Computed values

ordered W₀.₅Mo₀.₅S₁.₅Se₀.₅, two-dimensional (2D) nanosheet by GGA-PBE (remark: doubtful) -> EA 4.24 eV
cubic Zn₂NiSc (Fm3̄m), lattice fixed to that of TiNiZn₂ by PW91 -> mean density of states in a window of roughly ±0.2 eV centred on EF 0.443 states/eV per atom, mean magnitude of the group velocity on the Fermi surface 5.177 10⁵ m/s, maximum local spin moment 0.000 Bohr magnetons
V3C2F (P-4m2), +1.2% biaxial strain in the (001) plane by GGA-PBE -> cell parameter a 2.811 Å, lattice constant c 8.012 Å, mass density 5.138 g cm⁻³, avg. NN distance rNN 2.111 Å, shortest V nearest-neighbour distance 2.057 Å, maximum distance from V to its first-shell neighbors 2.226 Å
tetragonal ordered Ba₀.₅Sr₀.₅Zr₀.₅Ti₀.₅O₃ (P4₂/m) by HSE -> calculated band-gap energy 4.00 eV